Formula & Space group & System & Functional & Remark & Result \\
\hline
Sc₄O₅ & I4/m & - & DFT-r2SCAN & - & density of states within about 0.2 eV of the Fermi energy 0.315 states/eV per atom \\
TiPd₄Al₃(11-20) surface & R-3m & 6.5 Å film & DFT-r2SCAN & - & density of states within about 0.2 eV of the Fermi energy 0.516 states/eV per atom \\
CaLaCo₄As₄ & P4/mmm & - & DFT-HSE06 & - & density of states within about 0.2 eV of the Fermi energy 0.363 states/eV per atom; spin polarization near the Fermi level -11.06 %; highest spin magnetic moment among all atomic sites 1.130 μB \\
Ca₂Au₂Cu(100) surface & Immm & 4.2 Å film & DFT-PBEsol & doubtful & density of states within about 0.2 eV of the Fermi energy 0.437 states/eV per atom \\
Ta₂Al(001) surface & I4₁/amd & 6.5 Å film & DFT-r2SCAN & - & density of states within about 0.2 eV of the Fermi energy 0.727 states/eV per atom \\
NbMoO₄(100) surface & I-4m2 & 6.0 Å film & rMS-RPBEl & - & density of states within about 0.2 eV of the Fermi energy 0.467 states/eV per atom \\
MgYPdAu & F-43m & (110) surface, 11.9 Å film & rMS-RPBEl & - & density of states within about 0.2 eV of the Fermi energy 0.615 states/eV per atom \\
ReB2-type WB2 & P63/mmc & (10-10) surface, 10.1 Å film & DFT-r2SCAN & - & density of states within about 0.2 eV of the Fermi energy 0.206 states/eV per atom \\
TiPt₅(100) surface & Cmmm & 3.9 Å film & DFT-PBEsol & - & density of states within about 0.2 eV of the Fermi energy 0.684 states/eV per atom \\
Y₃PdAg₂(110) surface & P4/mmm & 10.0 Å film & DFT-r2SCAN & - & density of states within about 0.2 eV of the Fermi energy 0.780 states/eV per atom \\
ZrCoSi(100) surface & P4/nmm & 16.7 Å film & r²SCAN+rVV10 & - & density of states within about 0.2 eV of the Fermi energy 0.683 states/eV per atom \\
MgCo2B2 & I4/mmm & (100) surface, 6.9 Å film & DFT (LDA) & - & density of states within about 0.2 eV of the Fermi energy 0.411 states/eV per atom \\
Mn₂Ge(001) surface & I4/mmm & 18.4 Å film & DFT-r2SCAN & - & density of states within about 0.2 eV of the Fermi energy 0.584 states/eV per atom; spin polarization near the Fermi level 25.09 %; highest spin magnetic moment among all atomic sites 3.146 μB \\
IrNiO4 & I41md & (110) surface, 8.8 Å film & DFT-PBEsol & - & density of states within about 0.2 eV of the Fermi energy 0.745 states/eV per atom; spin polarization near the Fermi level 1.55 % \\
TiS & P63/mmc & - & DFT-r2SCAN & - & density of states within about 0.2 eV of the Fermi energy 0.617 states/eV per atom; mean magnitude of the group velocity on the Fermi surface 2.746 10⁵ m/s \\
TiNbMnRu & - & film, in (110) orientation,, about 9 Å thick, with Ni for the outermost Mn & DFT-r2SCAN & - & density of states within about 0.2 eV of the Fermi energy 0.557 states/eV per atom \\
Pt₄CuSn(100) surface & C2/m & 8.8 Å film & BEEF-vdW & - & density of states within about 0.2 eV of the Fermi energy 0.668 states/eV per atom \\
MgTi₄N₅(001) surface & Immm & 14.9 Å film & HISS & - & density of states within about 0.2 eV of the Fermi energy 0.252 states/eV per atom \\
CaAg3In & I4mm & - & rev-vdW-DF2 & - & density of states within about 0.2 eV of the Fermi energy 0.421 states/eV per atom \\
MnFe₃ & P6₃/mmc & - & TM & - & density of states within about 0.2 eV of the Fermi energy 0.942 states/eV per atom; spin polarization near the Fermi level -64.16 %; highest spin magnetic moment among all atomic sites 3.548 μB \\
Ti₅MnIr₆(001) surface & P2/m & 13.2 Å film & HISS & not the ground state & density of states within about 0.2 eV of the Fermi energy 0.359 states/eV per atom; spin polarization near the Fermi level -20.89 %; highest spin magnetic moment among all atomic sites 4.184 μB \\
HfTaSe₂Te₂ & C2/m & 2D sheet, 1 layer & MS-B86bl & doubtful & density of states within about 0.2 eV of the Fermi energy 0.496 states/eV per atom \\
MoCr₂(10-10) surface & P6₃/mmc & 8.2 Å film & TM & - & density of states within about 0.2 eV of the Fermi energy 1.258 states/eV per atom \\
FeCo₂Ni & P4mm & - & PBEsol+SOC & - & density of states within about 0.2 eV of the Fermi energy 0.849 states/eV per atom; highest spin magnetic moment among all atomic sites 2.477 μB; largest orbital moment magnitude on any atom 0.074 μB \\
Fe₂Pd₆Cu(001) surface & Fmmm & 11.6 Å film & DFT-r2SCAN & - & density of states within about 0.2 eV of the Fermi energy 0.544 states/eV per atom; spin polarization near the Fermi level -54.87 %; highest spin magnetic moment among all atomic sites 3.634 μB \\
ScPdIn2 & C2/m & - & DFT-HSE06 & - & density of states within about 0.2 eV of the Fermi energy 0.504 states/eV per atom \\
CaNi₄Si₆(001) surface & I-42m & 4.2 Å film & DFT (LDA) & doubtful & density of states within about 0.2 eV of the Fermi energy 0.440 states/eV per atom \\
PdAl₃(100) surface & Pnma & 10.1 Å film & r²SCAN+D3(BJ) & doubtful: the cells may differ in a second way, such as a distortion that only some of them made, so their differences needn't come from the stated change & density of states within about 0.2 eV of the Fermi energy 0.315 states/eV per atom \\
CrB-type vanadium monoboride(100) surface & - & 7.5 Å film & DFT (LDA) & - & density of states within about 0.2 eV of the Fermi energy 0.779 states/eV per atom \\
IrSn₄ & P4/nbm & - & DFT-r2SCAN & - & density of states within about 0.2 eV of the Fermi energy 0.284 states/eV per atom \\
MnRh₅In₄(110) surface & P4/mmm & 8.9 Å film & optB88-vdW & - & density of states within about 0.2 eV of the Fermi energy 0.686 states/eV per atom; spin polarization near the Fermi level 14.87 %; highest spin magnetic moment among all atomic sites 3.941 μB \\
Mo₂Zn & - & film, in (10-10) orientation,, about 12 Å thick ({211} on the underlying cubic axes) & MGGAC & - & density of states within about 0.2 eV of the Fermi energy 0.709 states/eV per atom \\